Computed values

[r2SCAN] a C dangling bond (backed by three C, a C on a Si site of the top layer) near the interface of SiO2 on the polar faces of 4H-SiC (model 4), 0.9 Å into the 4H-SiC from interface 1, the Si face, (0001), of 4H-SiC against SiO2, total charge +1, reaction: C-H + H on an anion → bare C + H2 (remark: one path at one site in one model; the reactants have a lower arrangement; the same calculation in HSE06 missed its lab check): energy of the initial state relative to the neutral dangling bond alone, H2 in the gas and a hole at the valence edge of 4H-SiC = -1.81 eV
[r2SCAN] C3≡Si• dangling bond near the Al2O3/4H-SiC(0001) interface, 0.8 Å into the 4H-SiC from interface 1, the Si face, (0001), of 4H-SiC against Al2O3, total charge +1, reaction: Si-H + H in a bond of the channel → bare Si + H2 (remark: one path at one site in one model; an end point may not be fully relaxed; the same calculation in HSE06 missed its lab check): energy of the initial state relative to the neutral dangling bond alone, H2 in the gas and a hole at the valence edge of 4H-SiC = -0.85 eV